Computed values

Ti2CoPd(110) surface in P4/mmm (9.9 Å thick film) was studied in EAM (force field), where its specific surface energy equals 1.59 J/m².
Ba2Au6Ge3(10-10) surface in P-62m (20.5 Å thick film) was studied in r2SCAN+SOC (remark: doubtful: it includes the strain energy of another functional's geometry), where its specific surface energy equals 0.55 J/m².
Neutral antisite titanium on the palladium sublattice (Ti_Pd) in TiRh2Pd in P4/mmm (32-atom simulation cell, with respect to the elemental phases) was studied in PET-OMAD-S (machine-learned potential), where its defect formation enthalpy ΔHf equals -0.66 eV.
Within r2SCAN, CaPb2SnTe2S2 in P2/m (remark: doubtful: the cell and its end members may not have kept one structure) is found to have a mixing enthalpy with respect to P2/m CaPb2SnTe4 and P2/m CaPb2SnS4 of 83.36 meV per atom.
Indium-site aluminum (Al_In) in ZrIr2In in I4/mmm (site fraction 1/8) was studied in AM05 (remark: doubtful: it includes the strain energy of another functional's geometry), where its substitutional energy equals -1.10 eV.
Within r2SCAN, MnIr3 in Pm-3m is found to have an electronic density of states near the Fermi level (within about 0.2 eV) of 1.082 states/eV per atom, an average vF of 3.509 10⁵ m/s, a spin polarization near the Fermi level of 64.47 % and a largest on-site spin moment of 3.300 Bohr magnetons.
Within PBEsol, Li2CaBr4 in C2/m is found to have a formation enthalpy of -1.87 eV per atom.
Within PBEsol, Co2Pt2NiAl in P4mm is found to have a K0 of 224 GPa.
Within r2SCAN, a neutral P vacancy (next to 2 Al and 2 In) in InAl2P2As in Cm (36-atom cell) is found to have a mean outward displacement of first-shell atoms from the defect site of -0.158 Å and a maximum host-atom displacement Δr_max of 0.438 Å.
Nb substituting for Sc (next to 10 In and 2 Sc) in Sc3In7 in P-1 (1 in 9) was studied in r2SCAN, where its electronic density of states near the Fermi level (within about 0.4 eV) equals 0.454 states/eV per atom.
Oxygen-site sulfur (S_O) (2-fold site) in Ba5Cr5O14 in P-3m1 (site fraction 1/14) was studied in HSE06 (remark: not the ground state), where its calculated HOMO-LUMO gap equals 1.518 eV, its total magnetization of the cell equals 12 Bohr magnetons and its largest on-site spin moment equals 2.567 Bohr magnetons.
Within PBEsol, niobium-site cadmium (Cd_Nb) in NbPt2 in Immm (site fraction 1/9) is found to have an electronic density of states near the Fermi level (within about 0.4 eV) of 0.609 states/eV per atom.
Within r2SCAN+SOC, Pt2ZnAu in C2/c is found to have a calculated bandgap energy of 0.00 eV.
RbKNaSb(10-10) surface in P-3m1 (4.9 Å thick film) was studied in MS1, where its ionisation energy equals 1.78 eV.
Within r2SCAN, Ta2AlO6(100) surface in P42/mnm (9.3 Å thick film) is found to have a conduction band minimum below the vacuum level of 4.00 eV.
Gallium-site zinc (Zn_Ga) (site 2 of 4) in Ga4Te3S in P-3m1 (site fraction 1/24) was studied in HSE06+D3(BJ) (remark: doubtful), where its calculated HOMO-LUMO gap equals 0.000 eV.
L10 VIr in P4/mmm was studied in rev-vdW-DF2, where its electronic density of states near the Fermi level (within about 0.4 eV) equals 1.079 states/eV per atom.
Palladium-site silver (Ag_Pd) (next to 12 Cu) in Pd3Cu7 in P-1 (site fraction 1/9) was studied in r2SCAN, where its lattice constant a equals 3.744 Å, its length of lattice vector b equals 5.199 Å, its cell parameter along the c axis equals 6.935 Å, its ⟨dNN⟩ (dopant site, 12-fold coordination) equals 2.631 Å and its change in average atomic volume equals 0.520 %.
Within PBEsol, the (001) surface of Sr3AgIn in Cmcm (5.6 Å film) is found to have a specific surface energy of 0.51 J/m².
A film, in (100) orientation, of MnCo4Ni4 (ca. 11 Å thick, in the ordered crystal's own setting) was studied in HSEsol, where its electronic density of states near the Fermi level (within about 0.2 eV) equals 0.219 states/eV per atom, its spin polarization near the Fermi level equals -2.96 % and its largest on-site spin moment equals 3.833 Bohr magnetons.
Within HISS+SOC, neutral antisite selenium on the lead sublattice (Se_Pb) (site 2 of 5) in Pb5Sn3SSe7 in Pm (32-atom supercell) (remark: doubtful: the k-points may have missed a band edge, or a crossing of bands) is found to have a calculated width of the largest electronic gap close to EF of 0.309 eV and a calculated HOMO-LUMO gap of 0.309 eV.
Within OFR2, a neutral missing bismuth atom (v_Bi) in Mg3Rh3Bi in R-3m (28-atom simulation cell, with respect to the elemental phases) (remark: doubtful: it includes the strain energy of another functional's geometry) is found to have a defect formation enthalpy ΔHf of 2.57 eV.
Within MACE-MPA-0 (machine-learned potential), Ag2SnSe3(010) surface in Fdd2 (12.8 Å thick film) is found to have a specific surface energy of 0.28 J/m².
Zr2PdGa(110) surface in P4/mmm (6.4 Å thick film) was studied in PBEsol, where its electronic density of states near the Fermi level (within about 0.2 eV) equals 0.859 states/eV per atom.